compound & case & theory & remark & effective formation energy E$_{f}$,eff at T = 300 °C, referenced to the stoichiometric bulk [eV] \\
\hline
missing calcium atom on the R$\bar{3}$m CaSi$_{2}$(10$\bar{1}$1) surface terminated by a mixed calcium–silicon layer & unreconstructed, termination with the lowest surface energy & PBEsol & not checked against measurements; this ideal face wouldn't be stable in equilibrium & 0.23 \\
Y adatom on Al/Y-terminated C15 Al2Y(111) & unreconstructed, termination with the lowest surface energy & RPBE & not checked against measurements; uses lower magnetic states in which it wasn't relaxed; this ideal face wouldn't be stable in equilibrium & 1.56 \\